Computed values

At the r2SCAN level, the La-Ni compound La2Ni in Pnma (no spin) shows an enthalpy of formation of -0.21 eV atom⁻¹.
According to r2SCAN, AlGaMn6Nb2Hf2 in P3m1 has an enthalpy of formation of -0.25 eV atom⁻¹.
According to r²SCAN+rVV10, Zn2TeS in Pmn21 has an enthalpy of formation of -0.71 eV atom⁻¹.
According to r2SCAN, V2Sc5MgLiN8 in P3m1 has an enthalpy of formation of -1.64 eV atom⁻¹.
According to r²SCAN+rVV10, Au2ZrOSe4 in P21/m has an enthalpy of formation of -0.99 eV atom⁻¹.
According to r2SCAN, Al4CaAs4S in P3m1 has an enthalpy of formation of -0.98 eV atom⁻¹.
According to r²SCAN+U+rVV10, nickel niobium fluoride (NiNbF8) in R3 has an enthalpy of formation of -2.70 eV atom⁻¹.
According to r²SCAN+rVV10, Co5SiP2 in P1 has an enthalpy of formation of -0.42 eV atom⁻¹.
At the r2SCAN level, the Hf-Fe-Zn compound HfFeZn2 in R3m shows an enthalpy of formation of -0.18 eV atom⁻¹.
According to r2SCAN, yttrium gold oxide (YAu3O6) in C2/c has an enthalpy of formation of -1.13 eV atom⁻¹.
According to r2SCAN, HfAgSn2 in C2 (no spin) has an enthalpy of formation of -0.14 eV atom⁻¹.
According to r²SCAN+U, Ti2Ge2O5 in P-4m2 has an enthalpy of formation of -2.47 eV atom⁻¹.
According to r2SCAN, barium boride (Ba3B2) in P4/mmm has an enthalpy of formation of -0.23 eV atom⁻¹.
At the r2SCAN level, strontium vanadium antimonide (Sr5VSb4) in R3 shows an enthalpy of formation of -1.08 eV atom⁻¹.
At the r2SCAN level, lanthanum hafnium nitride (La3Hf4N3) in R-3m shows an enthalpy of formation of -1.05 eV atom⁻¹.
At the r²SCAN+U level, lithium aluminum vanadium oxide (LiAlV2O4) in P2/m shows an enthalpy of formation of -2.50 eV atom⁻¹.
At the r²SCAN+rVV10 level, titanium manganese ruthenium phosphide (TiMn3RuP4) in P21/m shows an enthalpy of formation of -0.66 eV atom⁻¹.
At the r2SCAN level, palladium silicide (PdSi6) in P-3m1 shows an enthalpy of formation of -0.10 eV atom⁻¹.
At the r2SCAN level, TcMn2Os in P4/mmm shows an enthalpy of formation of -0.04 eV atom⁻¹.
According to r²SCANh, barium samarium oxide (Ba3Sm4O9) in R3 has an enthalpy of formation of -3.38 eV atom⁻¹.
At the r2SCAN level, titanium manganese silicide (TiMnSi2) in Cmmm (no spin) shows an enthalpy of formation of -0.52 eV atom⁻¹.
At the r²SCAN+rVV10 level, AlSi2Bi in C2/m (no spin) shows an enthalpy of formation of 0.07 eV atom⁻¹.
According to r2SCAN, scandium iridium oxide (Sc2IrO5) in P-1 has an enthalpy of formation of -2.60 eV atom⁻¹.
At the r²SCAN+rVV10 level, the Mg-Ni-Bi compound MgNi2Bi4 in Cmcm shows an enthalpy of formation of -0.12 eV atom⁻¹.
According to r2SCAN, platinum indium silicide (PtInSi2) in P2/m has an enthalpy of formation of -0.31 eV atom⁻¹.
According to r2SCAN, GaBN2 in P21 has an enthalpy of formation of -0.97 eV atom⁻¹.
At the r2SCAN level, ZrSnGe2 in C2/m shows an enthalpy of formation of -0.40 eV atom⁻¹.
According to r2SCAN, the Nb-Fe-Cu compound Nb2Fe3Cu in P63/mmc has an enthalpy of formation of -0.01 eV atom⁻¹.
According to r²SCAN+U, FeCuTmBaO5 in P4mm has an enthalpy of formation of -2.52 eV atom⁻¹.
At the r²SCAN+rVV10 level, Sb2SiSe5 in P-3m1 shows an enthalpy of formation of -0.16 eV atom⁻¹.
At the r2SCAN level, V4Ni5 in I4/mmm shows an enthalpy of formation of -0.13 eV atom⁻¹.
According to r²SCAN+rVV10, lanthanum nickel gold antimonide (LaNi2Au3Sb4) in R-3m has an enthalpy of formation of -0.21 eV atom⁻¹.